First-principles data

With SevenNet-l3i5 (machine-learned potential), we obtain for Pb2SnTiO6 [P4mm] a lowest optical phonon at the zone centre (negative if imaginary) of 41.40 cm⁻¹. Calculations on Cs2MgSnS4 [I-42m] with PET-MAD-S 1.6 (machine-learned potential) yield a lowest optical phonon at the zone centre (negative if imaginary) of 43.79 cm⁻¹.